Computed values

WTi3Si3Ge (space group No. 6) was studied in PET-OMat-S (machine-learned potential), where its G_H equals 54.70 GPa, its Young's modulus E in the Hill approximation equals 146.0 GPa, its ν_VRH equals 0.334, its polycrystalline longitudinal elastic wave velocity v_l equals 5.768 km s⁻¹, its speed of sound (shear waves, polycrystal) equals 2.878 km s⁻¹ and its Debye temperature Θ_D from the average sound velocity equals 387.9 K.
BaRaCaSeO6 (space group F-43m) was studied in PBEsol+D3(BJ), where its G_H equals 75.99 GPa, its Young's modulus E in the Hill approximation equals 190.3 GPa, its C11 equals 235.4 GPa, its C12 equals 74.20 GPa and its C44 equals 73.08 GPa.
ordered Cd0.25Mg0.75O (space group No. 166) was studied in PET-OMat-S (machine-learned potential), where its G_H equals 87.15 GPa, its Young's modulus E in the Hill approximation equals 216.7 GPa, its C11 equals 263.8 GPa, its C12 equals 86.44 GPa, its C13 equals 67.66 GPa and its C33 equals 294.1 GPa.
Mg2ZrRh4In (space group No. 123) was studied in PBEsol, where its G_H equals 75.51 GPa, its Young's modulus E in the Hill approximation equals 195.8 GPa, its C11 equals 263.4 GPa, its C12 equals 95.18 GPa, its C13 equals 122.3 GPa and its C33 equals 237.2 GPa.
Within PET-OMAD-S (machine-learned potential), HfTaNbSi6 (space group No. 3) is found to have a G_H of 112.8 GPa, a Young's modulus E in the Hill approximation of 273.3 GPa, a ν_VRH of 0.212, a polycrystalline longitudinal elastic wave velocity v_l of 6.314 km s⁻¹, a speed of sound (shear waves, polycrystal) of 3.817 km s⁻¹ and a Debye temperature Θ_D from the average sound velocity of 511.6 K.
Within MACE-MPA-0 (machine-learned potential), MgAu3B (space group Pm-3m) is found to have a G_H of 10.75 GPa, a Young's modulus E in the Hill approximation of 31.19 GPa, a C11 of 172.8 GPa, a C12 of 72.45 GPa, a C44 of 0.63 GPa and a ν_VRH of 0.451.
NiNb2O6 (space group No. 12) was studied in PBEsol, where its G_H equals 44.78 GPa, its Young's modulus E in the Hill approximation equals 119.2 GPa, its largest local magnetic moment (spin contribution) equals 1.553 Bohr magnetons, its ν_VRH equals 0.331, its polycrystalline longitudinal elastic wave velocity v_l equals 5.784 km s⁻¹ and its speed of sound (shear waves, polycrystal) equals 2.905 km s⁻¹.
Mg3BN3 (space group No. 123) was studied in rVV10, where its G_H equals 54.95 GPa, its Young's modulus E in the Hill approximation equals 142.5 GPa, its C11 equals 274.1 GPa, its C12 equals 16.35 GPa and its C13 equals 50.49 GPa.
Within MACE-MPA-0 (machine-learned potential), Ta4Mo5 (space group No. 164) is found to have a G_H of 99.47 GPa, a Young's modulus E in the Hill approximation of 267.5 GPa, a C11 of 414.7 GPa, a C12 of 214.0 GPa, a C13 of 237.5 GPa and a C33 of 376.0 GPa.
Zn6SSeTe4 (space group P3m1) was studied in PET-MAD-S 1.6 (machine-learned potential), where its G_H equals 26.31 GPa, its Young's modulus E in the Hill approximation equals 67.63 GPa, its C11 equals 88.62 GPa, its C12 equals 37.19 GPa, its C13 equals 28.92 GPa and its C33 equals 105.7 GPa.
Within PET-MAD-S 1.6 (machine-learned potential), ordered KGaSTe0.5Se0.5 (space group No. 6) is found to have a G_H of 7.39 GPa, a Young's modulus E in the Hill approximation of 18.60 GPa, a ν_VRH of 0.258, a polycrystalline longitudinal elastic wave velocity v_l of 2.712 km s⁻¹, a speed of sound (shear waves, polycrystal) of 1.548 km s⁻¹ and a Debye temperature Θ_D from the average sound velocity of 159.9 K.
MoNbV4 (space group F-43m) was studied in PBEsol, where its G_H equals 70.46 GPa, its Young's modulus E in the Hill approximation equals 190.6 GPa, its C11 equals 305.2 GPa, its C12 equals 170.1 GPa, its C44 equals 72.46 GPa and its direction-averaged ω_p equals 3.450 eV.
Within PET-MAD-S 1.6 (machine-learned potential), Li2Zn3Al (space group R-3m) is found to have a G_H of 36.60 GPa, a Young's modulus E in the Hill approximation of 90.49 GPa, a C11 of 108.4 GPa, a C12 of 33.27 GPa, a C13 of 26.19 GPa and a C33 of 127.2 GPa.
Within PET-MAD-S 1.6 (machine-learned potential), Ag4Si (space group No. 229) is found to have a G_H of 34.53 GPa, a Young's modulus E in the Hill approximation of 89.49 GPa, a C11 of 115.6 GPa, a C12 of 51.86 GPa, a C44 of 36.43 GPa and a ν_VRH of 0.296.
Co5Al3 (space group Im-3m) was studied in EAM (force field), where its G_H equals 48.05 GPa, its Young's modulus E in the Hill approximation equals 130.9 GPa, its C11 equals 182.6 GPa, its C12 equals 145.5 GPa, its C44 equals 88.96 GPa and its ν_VRH equals 0.362.
Ti3TaNi2 (space group Fmm2) was studied in EAM (force field), where its G_H equals 34.89 GPa, its Young's modulus E in the Hill approximation equals 96.61 GPa, its ν_VRH equals 0.385, its polycrystalline longitudinal elastic wave velocity v_l equals 4.824 km s⁻¹, its speed of sound (shear waves, polycrystal) equals 2.090 km s⁻¹ and its Debye temperature Θ_D from the average sound velocity equals 283.0 K.
Within SevenNet-l3i5 (machine-learned potential), SrBaZnN2 (space group No. 107) is found to have a G_H of 19.26 GPa, a Young's modulus E in the Hill approximation of 51.21 GPa, a C11 of 78.66 GPa, a C12 of 24.36 GPa, a C13 of 37.90 GPa and a C33 of 102.0 GPa.
Within PET-OMat-S (machine-learned potential), Sc2HfPd (space group P4/mmm) is found to have a G_H of 34.45 GPa, a Young's modulus E in the Hill approximation of 90.67 GPa, a C11 of 128.8 GPa, a C12 of 63.68 GPa, a C13 of 67.02 GPa and a C33 of 94.24 GPa.
Within PET-OMAD-S (machine-learned potential), V2Ag3Zn (space group No. 123) (remark: not the ground state) is found to have a G_H of 34.98 GPa, a Young's modulus E in the Hill approximation of 96.97 GPa, a C11 of 237.5 GPa, a C12 of 93.22 GPa, a C13 of 112.9 GPa and a C33 of 173.3 GPa.
LaBiO2Br2 (space group No. 99) was studied in PET-OMAD-S (machine-learned potential) (remark: doubtful: it relaxed to a cell whose proportions differ from the given one's by over 8%), where its G_H equals 16.82 GPa, its Young's modulus E in the Hill approximation equals 44.77 GPa, its C11 equals 134.1 GPa, its C12 equals 37.77 GPa, its C13 equals 4.26 GPa and its C33 equals 69.60 GPa.
Mn2FeNi (space group No. 25) was studied in MACE-MPA-0 (machine-learned potential), where its G_H equals 84.42 GPa, its Young's modulus E in the Hill approximation equals 214.2 GPa, its ν_VRH equals 0.269, its polycrystalline longitudinal elastic wave velocity v_l equals 5.588 km s⁻¹, its speed of sound (shear waves, polycrystal) equals 3.143 km s⁻¹ and its Debye temperature Θ_D from the average sound velocity equals 469.6 K.
CoAu5 (space group No. 65) was studied in PET-OMat-S (machine-learned potential) (remark: not the ground state; doubtful: it relaxed to a cell whose proportions differ from the given one's by over 8%), where its G_H equals 18.52 GPa, its Young's modulus E in the Hill approximation equals 53.09 GPa, its ν_VRH equals 0.434, its polycrystalline longitudinal elastic wave velocity v_l equals 3.049 km s⁻¹, its speed of sound (shear waves, polycrystal) equals 1.044 km s⁻¹ and its Debye temperature Θ_D from the average sound velocity equals 137.5 K.
Within MACE-MPA-0 (machine-learned potential), RbNa2CuO2 (space group Pnnm) is found to have a G_H of 16.47 GPa, a Young's modulus E in the Hill approximation of 42.77 GPa, a ν_VRH of 0.299, a polycrystalline longitudinal elastic wave velocity v_l of 4.127 km s⁻¹, a speed of sound (shear waves, polycrystal) of 2.211 km s⁻¹ and a Debye temperature Θ_D from the average sound velocity of 277.2 K.
NbTa2Mo (space group F-43m) was studied in PET-OMAD-S (machine-learned potential), where its G_H equals 36.67 GPa, its Young's modulus E in the Hill approximation equals 103.2 GPa, its C11 equals 242.0 GPa, its C12 equals 158.8 GPa, its C44 equals 33.74 GPa and its ν_VRH equals 0.408.